Compound	Space group	System	Functional	Average DOS within approximately ±0.2 eV of the Fermi level [states/eV per atom]
tantalum cobalt germanide TaCo<sub>6</sub>Ge<sub>6</sub>	P6/mmm	(10-11) slab, 11.2 Å film	r2SCAN	0.575